First-principles data

clean Rh(111), O atom (bonded to C, and to Rh of the surface) of intact adsorbed CF3COOH, surface coverage 1.01 nm⁻²; r2SCAN+rVV10; bond length O-C 1.32 Å; bond length O-Rh (to the surface) 2.05 Å; height above the adsorbate-free surface's top heavy atom 2.0 Å
AlN(0001), with NH2 on three in four of the top Al atoms and NH3 on the rest, reaction N-H* + MoO2Br2 → N-MoO2Br* + HBr, 1.00 nm² cell; rev-vdW-DF2//r2SCAN+rVV10 (remark: r2SCAN+rVV10 missed its lab check on barriers; the polar slab has an unscreened field); transition-state energy (relative to the separated reactants) -0.06 eV
gas-phase reaction Sc(NiPr2)3 → ScH(NiPr2)2 + iPrN=CMe2; PBE0-D3(BJ); magnitude of the transition state's imaginary frequency 142 cm-1; C-H distance in the transition state (breaking bond) 2.153 Å; Sc-N distance in the transition state (breaking bond) 2.275 Å; Sc-H distance in the transition state (forming bond) 1.914 Å
beta-WB; DFT-r2SCAN (remark: not checked against measurements); Fermi surface area summed over both spins 42.6 Å⁻²; mean Fermi velocity 8.12 ×10⁵ m/s; density of states at the Fermi level 0.380 states/(eV atom)
nitrogen–cadmium neutral-atom pair in isolation, lowest-energy state found, separate α and β spatial orbitals; scalar-relativistic LDA (remark: unlike r2SCAN's); net number of unpaired spins (1.8 Å apart) 1
overall reaction MoBr4(g) + (4/3) SiH3CH3(g) = Mo(s) + (4/3) SiBr3CH3(g) + 2 H2(g); r2SCAN+rVV10//rev-vdW-DF2 (remark: this method missed its lab check, putting depositions too far uphill); electronic reaction energy -2.25 eV; reaction free energy with each gas at 1 bar (200 °C) -2.58 eV; reaction free energy with each gas at 1 bar (300 °C) -2.64 eV; reaction free energy with each gas at 1 bar (400 °C) -2.70 eV
NiSi2 in Fm-3m, [100](001) slip, glide plane in the 1.35 Å interlayer gap; PBEsol on r2SCAN geometries (remark: not checked against measurements); unstable stacking fault energy (also relaxed sideways) 1440 mJ/m²
amorphous InGaZnO4 (cooled at 3 K/ps), O atom (bonded to 1 In and 3 Zn; 3.75 Å from the defect) at an O vacancy holding two H (charge 0; as two H on metals; the missing O was bonded to 3 In and 1 Zn; nearest metals Zn at 1.9 Å, In at 2.2 Å, In at 2.2 Å, In at 2.3 Å and Ga at 3.1 Å); HSE06 on r2SCAN geometries (remark: such values missed their lab check; a learned potential made the glass); quadrupole coupling C_Q of ¹⁷O -2.32 MHz